Computed values

TaCo2Al5 in I4/mmm, (100) surface, 5.8 Å film by PBEsol+DMFT => largest long-lived d-shell local moment in the paramagnetic state 0.556 μ_B, maximum short-time (τ = 0) d-shell moment 1.427 μ_B, m*/m_band 1.647
ScTiAl₆ in No. 123 by PBEsol+DMFT => largest long-lived d-shell local moment in the paramagnetic state 0.117 μ_B, maximum short-time (τ = 0) d-shell moment 1.653 μ_B
LiNiH₃ in No. 166 by PBEsol+DMFT => largest long-lived d-shell local moment in the paramagnetic state 0.052 μ_B, maximum short-time (τ = 0) d-shell moment 0.954 μ_B, m*/m_band 1.182
Mn8N in Fm-3m, P substituting for N, 1 in 4 by PBEsol+DMFT => largest long-lived d-shell local moment in the paramagnetic state 3.604 μ_B, maximum short-time (τ = 0) d-shell moment 3.749 μ_B
Co3Ni in I4/mmm by PBEsol+DMFT => largest long-lived d-shell local moment in the paramagnetic state 0.938 μ_B, maximum short-time (τ = 0) d-shell moment 1.662 μ_B
YMnAlS₄ in No. 74, neutral Y-on-Mn antisite, 28-site supercell by PBEsol+DMFT (remark: not the ground state) => largest long-lived d-shell local moment in the paramagnetic state 4.481 μ_B, maximum short-time (τ = 0) d-shell moment 4.527 μ_B
Zn₂Cr₃GaSe₈ in No. 166, neutral Zn-site vacancy, 28-site supercell by PBEsol+DMFT (remark: not the ground state) => largest long-lived d-shell local moment in the paramagnetic state 3.216 μ_B, maximum short-time (τ = 0) d-shell moment 3.429 μ_B
Rb₂MnBr₄ in No. 139 by PBEsol+DMFT => largest long-lived d-shell local moment in the paramagnetic state 4.853 μ_B, maximum short-time (τ = 0) d-shell moment 4.868 μ_B
Ta₃Cr in No. 123 by PBEsol+DMFT => largest long-lived d-shell local moment in the paramagnetic state 0.380 μ_B, maximum short-time (τ = 0) d-shell moment 1.919 μ_B, m*/m_band 1.148
NbW₂S₃Se₃ in No. 156 by PBEsol+DMFT => largest long-lived d-shell local moment in the paramagnetic state 0.218 μ_B, maximum short-time (τ = 0) d-shell moment 1.698 μ_B
Ti₂NbRh₃(110) slab in No. 123, 4.1 Å thick film by PBEsol+DMFT => largest long-lived d-shell local moment in the paramagnetic state 0.292 μ_B, maximum short-time (τ = 0) d-shell moment 1.788 μ_B, m*/m_band 1.179
MnFe6Co in I4/mmm, Zn substituting for Fe (next to 8 Fe), 1 in 24 by PBEsol+DMFT => largest long-lived d-shell local moment in the paramagnetic state 2.285 μ_B, maximum short-time (τ = 0) d-shell moment 2.877 μ_B